At the scalar-relativistic Hartree-Fock level, an isolated neutral Cl–Zr atom pair (spin-polarized (unrestricted), lowest state found) (remark: unlike r2SCAN's) shows a difference between the numbers of majority- and minority-spin electrons at 0.25 Å of 3, a difference between the numbers of majority- and minority-spin electrons at 0.35 Å of 3, a difference between the numbers of majority- and minority-spin electrons at 1 Å of 5, a difference between the numbers of majority- and minority-spin electrons at 1.1 Å of 5, a difference between the numbers of majority- and minority-spin electrons at 1.2 Å of 5 and a difference between the numbers of majority- and minority-spin electrons at 2 Å of 1.